When subsurface oxygen occupying an interstitial position in Ru(10-10) (1.4 O atoms/nm², lowest-energy site within 2.15 Å below the surface) is calculated with r2SCAN+rVV10 on rescaled rev-vdW-DF2 geometries (remark: the same calculation in rev-vdW-DF2 missed its lab check on pure metals), the absorption energy (O referenced to gas-phase H2O − H2, negative = exothermic) is 3.24 eV and the energy with respect to surface-adsorbed O is 3.71 eV.

We ran BEEF-vdW on rescaled rev-vdW-DF2 geometries on atomic fluorine occupying a subsurface interstice of aluminum/iridium-terminated IrAl(110) (2.0 F atoms/nm², lowest-energy site within 2.15 Å below the surface) (remark: the same calculation in rev-vdW-DF2 missed its lab check on pure metals; a whole plane shifted sideways, so it may depend on the slab's size) and found that its formation energy of absorbed fluorine from HF(g) with ½ H2(g) as byproduct (negative means exothermic) is 3.91 eV.

We ran BEEF-vdW on rescaled rev-vdW-DF2 geometries on atomic boron incorporated interstitially just below the Al-terminated (110) facet of Al3Ta (1.4 B atoms/nm², lowest-energy site within 2.15 Å below the surface) (remark: the same calculation in rev-vdW-DF2 missed its lab check on pure metals) and found that its energy of absorption per B atom from BH3 gas with release of 3/2 H2 gas (negative if exothermic) is -0.02 eV and its energy with respect to surface-adsorbed B is -0.78 eV.

When atomic phosphorus occupying a subsurface interstice of nickel/silicon-terminated NiSi(111) (axes b < a < c, 1.3 P atoms/nm², most stable site 2.15 to 4.3 Å deep) is calculated with rev-vdW-DF2 (remark: this method missed its lab check on pure metals; metastable, as a structure with a displaced host atom lies over 1 eV lower), the energy of absorption per P atom from PH3 gas with release of 3/2 H2 gas (negative if exothermic) is 3.19 eV and the energy with respect to surface-adsorbed P is 4.49 eV.

When subsurface nitrogen occupying an interstitial position in Rh(110) (1.6 N atoms/nm², lowest-energy site 2.15–4.3 Å below the surface) is calculated with r2SCAN+rVV10 on rescaled rev-vdW-DF2 geometries (remark: the same calculation in rev-vdW-DF2 missed its lab check on pure metals), the energy of absorption per N atom from NH3 gas with release of 3/2 H2 gas (negative if exothermic) is 2.72 eV and the energy with respect to surface-adsorbed N is 2.04 eV.

We ran RPBE on rescaled rev-vdW-DF2 geometries on subsurface interstitial H in stepped Mo(321) (1.8 H atoms/nm², lowest-energy site 2.15–4.3 Å below the surface) (remark: the same calculation in rev-vdW-DF2 missed its lab check on pure metals) and found that its E_abs(H) vs. ½ H2(g) (exothermic if < 0) is 0.66 eV and its energy with respect to surface-adsorbed H is 1.32 eV.

When atomic silicon occupying a subsurface interstice of aluminum/scandium-terminated Al3Sc(111) (1.1 Si atoms/nm², lowest-energy site within 2.15 Å below the surface) is calculated with r2SCAN+rVV10 on rescaled rev-vdW-DF2 geometries (remark: the same calculation in rev-vdW-DF2 missed its lab check on pure metals; metastable, as a structure with a displaced host atom lies lower), the absorption energy (Si taken from solid Si, negative if exothermic) is 0.57 eV and the energy with respect to surface-adsorbed Si is 0.98 eV.

When atomic carbon occupying a subsurface interstice of aluminum/nickel-terminated NiAl(110) (1.4 C atoms/nm², lowest-energy site within 2.15 Å below the surface) is calculated with r2SCAN+rVV10 on rescaled rev-vdW-DF2 geometries (remark: the same calculation in rev-vdW-DF2 missed its lab check on pure metals), the absorption energy E_abs (C from gaseous CH4 minus 2 H2, negative values exothermic) is 3.22 eV and the energy with respect to surface-adsorbed C is 1.03 eV.

We ran r2SCAN+rVV10 on rescaled rev-vdW-DF2 geometries on subsurface interstitial P under the Al(111) surface (2.0 P atoms/nm², most stable site 2.15 to 4.3 Å deep) (remark: the same calculation in rev-vdW-DF2 missed its lab check on pure metals; a host atom moved far off its site; metastable, as a structure with a displaced host atom lies lower) and found that its energy of absorption per P atom from PH3 gas with release of 3/2 H2 gas (negative if exothermic) is 1.66 eV and its energy with respect to surface-adsorbed P is 2.59 eV.

We ran BEEF-vdW on rescaled rev-vdW-DF2 geometries on Si-terminated C54-TiSi2(111) with subsurface interstitial S (axes a < b < c, 1.5 S atoms/nm², most stable site up to 2.15 Å deep) (remark: the same calculation in rev-vdW-DF2 missed its lab check on pure metals; the clean surface is partly reconstructed; a host atom moved far off its site; metastable, as a structure with a displaced host atom lies lower) and found that its absorption energy (S referenced to gas-phase H2S − H2, negative = exothermic) is 2.13 eV and its energy with respect to surface-adsorbed S is 3.37 eV.

We ran RPBE on rescaled rev-vdW-DF2 geometries on subsurface hydrogen occupying an interstitial position in Pt(111) (2.1 H atoms/nm², lowest-energy site within 2.15 Å below the surface) (remark: the same calculation in rev-vdW-DF2 missed its lab check on pure metals) and found that its E_abs(H) vs. ½ H2(g) (exothermic if < 0) is 0.42 eV and its energy with respect to surface-adsorbed H is 0.77 eV.